Crystal & Symmetry & Method & Remark & Energy of mixing ΔE$_{mix}$ (reference states: MgAl$_4$HfN$_6$ and ZnAl$_4$HfN$_6$, both in space group Cm) [meV/atom] \\
\hline
MgZnAl8Hf2N12 & Cm & vdW-DF-cx+U & doubtful: it includes the strain energy of another functional's geometry & 0.490 \\